Calculated properties

With hybrid DFT (HSE06), we obtain for ReRh2 intermetallic (space group #71) an average volume per atom of 13.7 A^3/atom.
Calculations on InGaNAs (space group #160) with MACE-MPA-0 (machine-learned potential) yield an average volume per atom of 19.5 A^3/atom.